Q: What does HSE06 give for a substitutional potassium impurity at the strontium site (8-fold site) in tetragonal tristrontium silicate (space group I4/mcm, no. 140) (1 out of 12)?
A: The theoretical widest gap near the Fermi level is 5.029 eV, the theoretical gap between filled and empty levels is 0.064 eV, the net spin moment of the cell is 1 μB and the largest spin moment on one atom is 0.472 μB.

Q: What does r²SCAN give for a (010) film of Ta2NbAsP2 (about 15 Å thick ({10-10} on the underlying hexagonal axes))?
A: The density of states within about 0.2 eV of the Fermi level is 0.306 states/eV per atom.

Task: estimate the r²SCAN result for a neutral oxygen vacancy (site 8 of 8) in triclinic Cd4GeO16Sn5 (space group P-1, no. 2) (26-atom host supercell, chemical potentials taken from the elemental phases).
Answer: defect formation energy 3.1 eV

Q: What does PET-OMat-S (machine-learned potential) give for the tetragonal CdCsLiTe2 (100) surface (space group I-4m2, no. 119) (d_slab = 9.2 Å)?
A: The surface energy is 0.2 J/m².

Q: What does PBEsol give for the monoclinic lanthanum yttrium sulfide (110) surface (space group P21/m, no. 11) (d_slab = 10.6 Å)?
A: The electron affinity is 4.5 eV.

Task: estimate the AM05 result for a substitutional barium impurity at the rubidium site in trigonal GaHPRb (space group P3m1, no. 156) (1 out of 9) (remark: doubtful: it includes the strain energy of another functional's geometry).
Answer: substitution energy 0.0 eV

Task: estimate the HSE06 result for cubic HfO3Ra (space group Pm-3m, no. 221).
Answer: theoretical widest gap near the Fermi level 5.165 eV and theoretical gap between filled and empty levels 5.165 eV

Task: estimate the PBEsol result for Rb2ZnP2Se6 (space group P-1).
Answer: theoretical widest gap near the Fermi level 1.737 eV and theoretical gap between filled and empty levels 1.737 eV